DFT results

Task: estimate the DFT (PBE) result for the (110) surface of Ni2GeSi in Pmm2 (6.9 Å film).
Answer: density of electronic states g(E) within roughly 0.2 eV on either side of the Fermi level 0.374 states/eV per atom

Task: estimate the PBE+U result for NbV3O8 in C222.
Answer: density of electronic states g(E) within roughly 0.4 eV on either side of the Fermi level 0.157 states/eV per atom, DOS spin polarization near EF 100 % and maximum local spin moment 1.411 Bohr magnetons

Q: What does MACE-MPA-0 (machine-learned potential) give for Bi4PO4Cl in C2/m?
A: The B0 is 44 GPa.

Q: What does WC give for a (11-20)-oriented Ga2AlAs3 surface in P3m1 (6.0 Å slab)?
A: The electron affinity χ is 4.79 eV.